DFT results

## reaction Ni(Me-amd)2* → Ni(Me-amd)* + Me-amd* on Si-terminated NiSi2(111), Me-amd: N,N'-dimethylacetamidinate
RPBE//rev-vdW-DF2 results
activation energy (Ea) relative to the adsorbed reactant state: 0.47 eV
TS energy vs. gas-phase reactant: -1.39 eV

## CF2C(O)CC(CF3)O/Ir(211) adsorption system
RPBE//rev-vdW-DF2 results
remark: the same calculation in rev-vdW-DF2 missed its lab check
ΔE_form (ref. H2O(g), CH4(g), HF(g), H2(g)): 10.86 eV

## rock salt GaN with Yb on 8.33% of the cation sites, stress-free, one quasi-random Ga44Yb4N48 cell
r2SCAN+rVV10 results
volume per cation site: 19.45 Å³

## Sr-doped tetragonal (P42/nmc) Hf0.5Zr0.5O2 with Sr on 6.25% of cation sites and compensating vacancies on 3.12% of O sites, stress-free, one quasi-random Hf15Zr15Sr2O62 cell
DFT-r2SCAN results
remark: not checked against measurements; the tetragonal cell is distorted, and is tetragonal only on average
average high-frequency dielectric constant ε∞: 4.77

## Gd/Ta co-doped tetragonal HfO2 (P42/nmc) with 12.5% Gd and 12.5% Ta on the cation sites, stress-free, one quasi-random Hf24Gd4Ta4O64 cell
DFT-HSE06 results
remark: the same calculation in r2SCAN+rVV10 missed its lab check; the tetragonal cell is distorted, and is tetragonal only on average
εr^S (static, mean): 31.9
smallest principal static relative permittivity, strain-clamped: 26.1
intermediate principal component of the static permittivity tensor (clamped): 33.3
maximum principal static dielectric constant, strain-clamped: 36.4

## supported Al_4 cluster on bare c-TaN(100) with a distorted substrate, lowest flat-lying form
DFT-PBEsol results
remark: a soft, vacancy-free slab, unlike the real crystal
minimum Al–Al distance within the cluster: 2.86 Å
nearest-neighbor distance to a surface N atom: 1.94 Å
Q_Bader of the cluster: 1.99 e
cluster-projected net spin moment, Hirshfeld scheme: 0.0 μB
cluster–substrate binding energy excluding the relaxation of the detached cluster (positive = bound): 9.35 eV

## H–Si(100)(2×1) with one Si–H bond per dimer atom, F atom (bonded to Si of the surface; one of 2 alike) of reacted SF4 (split into F2S (on Si) and 2 × F (on Si)), coverage 0.85 per nm²
PBEsol ΔSCF on r2SCAN+rVV10 geometries results
remark: its lab check passed, but had no case like this; other products may be lower
F 1s core ionization energy (relative to the vacuum level of the surface with no adsorbate, calibrated using one experimental peak): 690.18 eV

## aqueous-phase attack of the NH2O⁻ ion that cleaves the Si–N bond of Si(OH)3-NH2 (a cluster representing silicon nitride), 3 further explicit waters, etchant at 1 mol/L, associative path
DLPNO-CCSD(T)/CBS//B3LYP-D4 plus ωB97M-V/SMD solvation results
remark: this method missed its lab check; ωB97M-V's Si-N barriers are far below those from measured etch rates
ΔG‡(25 °C, largest rise from reactants or any earlier minimum): 44.1 kJ/mol
base-10 logarithm of the per-bond Eyring rate in s⁻¹ at 25 °C and an etchant concentration of 1 mol L⁻¹: 5.1